DFT results

Fr2HoAgF6 (francium holmium silver fluoride) [Fm-3m]; r²SCAN (remark: 4f levels left out); ΔE_hull: 0.0 meV per atom; crystallographic density Dx: 6.95 g/cm^3; heat of formation with spin-orbit effects included: -3.204 eV per atom
La2Ni3Ga intermetallic [Fmmm]; r²SCAN; lightness in the CIE L*a*b* color space: 82; colour parameter a*: 1; CIE b*: 4; C*ab: 4